Calculated properties

Crystal & Symmetry & System & Method & Remark & Result \\
\hline
BN & F-43m & C on B's site next to interstitial H, charge -1, spin 1/2, about Cs symmetry & HSE06 & this charge is never the stable one & net spin on all the B atoms 0.15 electrons; net spin on all the C atoms 0.45 electrons; net spin on all the H atoms 0.01 electrons; net spin on all the N atoms 0.38 electrons \\
4H-silicon carbide & - & boron-phosphorus pair ($\mathrm{B_{C}}$–$\mathrm{P_{Si}}$), 4H stacking, q = +1, S = 1/2, C and Si sublattice sites both k-type, ≈C1 symmetry & PBEsol on HSE06 geometries & - & net spin on all the B atoms 0.21 electrons; net spin on all the C atoms 0.62 electrons; net spin on all the P atoms 0.01 electrons; net spin on all the Si atoms 0.16 electrons \\